First-principles data

gas-phase dissociative ionization e⁻ + TeH(NHtBu) → TeH + NHtBu⁺ (rearranged) + 2 e⁻ by CCSD(T)//ωB97X-D3(BJ) (remark: not checked against measurements) → thermochemical threshold energy at 0 K 7.00 eV
the gas-phase dissociative electron attachment e⁻ + NiCpF → NiCp⁻ + F by CCSD(T)//ωB97X-D3(BJ) (remark: not checked against measurements; a ground state's spin is unsure) → thermochemical threshold energy at 0 K 4.51 eV
gas-phase dissociative ionization e⁻ + Zr(OMe)4(NHMe2) → Zr(OMe)4 + HNMe2⁺ + 2 e⁻ by r2SCAN-D4//ωB97X-D3(BJ) (remark: not checked against measurements) → thermochemical threshold energy at 0 K 8.64 eV
gas-phase dissociative ionization e⁻ + TePhCl → TePh⁺ + Cl + 2 e⁻ by r2SCAN-D4//ωB97X-D3(BJ) (remark: not checked against measurements) → thermochemical threshold energy at 0 K 10.37 eV
the gas-phase dissociative ionization e⁻ + LaCp2H → LaCpH + Cp⁺ + 2 e⁻ by PBE0-D3(BJ)//ωB97X-D3(BJ) (remark: not checked against measurements) → thermochemical threshold energy at 0 K 12.46 eV
gas-phase dissociative ionization e⁻ + Ru(vtms)(CO)4 → Ru(CO)4⁺ + SiMe3(vinyl) + 2 e⁻, vtms: vinyltrimethylsilane by r2SCAN-D4//ωB97X-D3(BJ) (remark: not checked against measurements) → thermochemical threshold energy at 0 K 9.01 eV
gas-phase dissociative ionization e⁻ + AsMe2(OiPr) → AsMe(OiPr)⁺ + CH3 + 2 e⁻ by ωB97M-V//ωB97X-D3(BJ) (remark: not checked against measurements) → thermochemical threshold energy at 0 K 9.78 eV
the gas-phase ion-pair formation e⁻ + SnMe2(NMe2) → SnMe2⁻ + NMe2⁺ (rearranged) + e⁻ by ωB97M-V//ωB97X-D3(BJ) (remark: not checked against measurements) → thermochemical threshold energy at 0 K 6.59 eV